VSnS2Se2 (P-3m1), -2% biaxial strain in the (0001) plane / HSE06+D3(BJ) / magnetic moment 0.2 μB per atom
Ni5Ag (P4/mmm), on the lattice of Ni5Cu / HSE06 / magnetic moment 0.6 μB per atom
CrNbHfN3 (Imm2) / BEEF-vdW / magnetic moment 0.4 μB per atom
Sr2MnTeO6 (I4/m) / PBE0-1/3 (remark: not the ground state) / magnetic moment 0.5 μB per atom
Mn2OSe (I-42d), on the lattice of Cd2OSe / PBEsol / magnetic moment 2.5 μB per atom
V2TiS5Te (P3m1) / LDA / magnetic moment 0.1 μB per atom
Hf2TiSb (P4/mmm) / LDA (VWN) / magnetic moment 0.0 μB per atom
CuCl3 (C2/m), -3.6% uniaxial strain along [001], other dimensions held / r²SCAN+D3(BJ) / magnetic moment 0.0 μB per atom
Ba2MnZn2Sb2O2 (I4/mmm) / HSE06 / magnetic moment 0.6 μB per atom
CrNb2CN2 (Immm) / rev-vdW-DF2 / magnetic moment 0.0 μB per atom
NbAgCo4 (F-43m) / HSE06 (remark: doubtful) / magnetic moment 1.0 μB per atom
L12 Ni3Fe (Pm-3m), +1.2% biaxial strain in the (001) plane / HSE06 / magnetic moment 1.5 μB per atom; vs measured: unstrained Ni3Fe (Cu3Au type, Pm-3m): saturation moment per atom = 1.2 μB (ordered, approximate)